Computed values

I4/mmm BaO2(001) on R-3c Ga2O3(10-11); r2SCAN+rVV10; interfacial work of separation: 0.66 J/m^2; minimum interfacial distance: 1.94 Å; interfacial dipole shift: -1.57 eV
Cmcm ZrTe5(010) on R3m InSe(0001); r2SCAN+rVV10 (remark: this method failed a lab check: work of separation); interfacial work of separation: 0.19 J/m^2
Fm-3m Rh(100) on Pm-3m Ti3InN(100); r2SCAN+rVV10; interfacial work of separation: 5.27 J/m^2; minimum interfacial distance: 2.10 Å; contact potential difference V_CPD: 1.54 eV
Mo3W/a-ZrO2 stack; r²SCAN (remark: a learned potential made the glass; this method failed a lab check: effective work function on HfO₂); effective workfunction Φ_eff: 3.983 eV
ScSi on Si(001), with segregated Ir; r²SCAN; interface energy: 0.72 J/m^2
Sc substituting for Ti at the C54-TiSi2(311)/Si(111) interface, impurity sheet density 0.43×10¹⁴ cm⁻²; r²SCAN (remark: an idealized interface; this method failed its lab check); change in electron barrier height upon doping: -0.02 eV
interface between Zr2Ni and ZnO (10-10); r²SCAN; interface energy: -4.39 J/m^2
interface between Nb3Ga and CdZnTe2 (001); r2SCAN with HSE06 band edges (remark: this method failed its lab check); Schottky barrier Φn: 0.78 eV; Schottky barrier Φp: 0.70 eV
monoclinic HfO2 (10-1) deposited on monoclinic Te2O5 (001); r2SCAN+rVV10 with HSE06 band edges; valence-band edge of HfO2 above that of Te2O5: 0.03 eV; conduction-band edge of HfO2 above that of Te2O5: 2.36 eV
monolayer PbI2 on TiN(100); r2SCAN+rVV10 with HSE06 band edges (remark: this method failed a lab check: a barrier's change between two contacts, against spectra); Schottky barrier Φp: 3.185 eV
KTa0.25Nb0.75O3/Ba0.5Sr0.5Sn0.25Ti0.75O3 on Ba0.5Sr0.5Sn0.25Ti0.75O3(001); a dielectric-dependent hybrid + SOC; valence-band edge of KTa0.25Nb0.75O3 above that of Ba0.5Sr0.5Sn0.25Ti0.75O3: -0.002 eV; computed band gap Eg of KTa0.25Nb0.75O3: 3.036 eV; computed band gap Eg of Ba0.5Sr0.5Sn0.25Ti0.75O3: 3.589 eV
a-Tm0.9Ga0.1O1.5–GaN interface; r²SCAN (remark: a learned potential made the glass); mass density of the insulator: 8.607 g cm⁻³; gate dielectric optical permittivity ε_opt: 3.689